{"formula": "Ga-substituted ZnSe (F-43m, Zn-site dopant fraction 6.25%, dopant concentration 1.4×10²¹ cm⁻³)", "case": "periodic charge-neutral doping, pristine r2SCAN lattice constants, SOC not included", "xc": "TASK on r2SCAN geometries", "remark": "not checked against measurements; its carriers are neither clearly free nor bound; the conduction band edge is ill-defined", "shift of the lowest majority-spin component of the split CBM relative to the undoped CBM [eV]": -0.745, "spectral weight of the lowest-energy component of the split conduction band edge E_c for majority-spin electrons [%]": 54, "doping-induced shift of the second-lowest sublevel of the split conduction band edge (majority spin) [eV]": 0.495, "spectral weight of the second-lowest level into which the conduction band edge splits, majority spin [%]": 45}